DFT results

LAK on r²SCAN geometries predicts that an O atom (bonded to 3 In; to 3 In and 1 Zn without the defect; 3.22 Å from the defect) at an O vacancy with one H 2.6 Å away (charge -1; as H on metal; the missing O was bonded to 3 In; the metals nearest to the vacant site are In at 1.9 Å, In at 2.2 Å, In at 2.3 Å, In at 2.9 Å and Zn at 3.2 Å) in non-crystalline In–Ga–Zn oxide with [In]:[Ga]:[Zn] = 10:1:1 (remark: such values missed their lab check; a learned potential made the glass; it may ionize in a larger cell; metals trap two of the electrons, and in HSE06 such forms are almost never as stable as charge +1) has a nuclear quadrupole coupling constant C_Q of ¹⁷O of 2.45 MHz.
RPBE-D3//r²SCAN+rVV10 predicts that RuCp2 adsorbed on chlorinated α-Al2O3(0001), with 5.1 terminal Cl and 5.1 bridging OH per nm² (0.73 intact molecules per nm²) (remark: not checked against measurements) has a binding energy to the surface (negative if bound) of -0.34 eV.
RPBE gives the Σ17 (410)[001] symmetric tilt grain boundary in fcc Cu (pulled along its normal at 0 K with the lateral lattice held, 54-site bicrystal 3.6 Å across at its narrowest with boundaries 12 Å apart, 450 eV cutoff, strain counted from the clean bicrystal's length, tension positive) a normal stress at 0% strain of -0.6 GPa, a normal stress at 3% strain of 3.3 GPa, a normal stress at 6% strain of 6.4 GPa, a normal stress at 9% strain of 9.0 GPa, a normal stress at 12% strain of 11.1 GPa and a normal stress at 12.75% strain of 11.3 GPa.
RPBE//rev-vdW-DF2 predicts that the reaction Si2Cl6* → 2 SiCl3* on Si-terminated IrSi(011) (axes b < a < c) precovered with 3.8 PF3 per nm² (1.57 nm² cell) (remark: only an estimate, as no saddle converged; the reactant is unbound in this method, so this means little) has an Ea from the adsorbed reactant of 4.61 eV.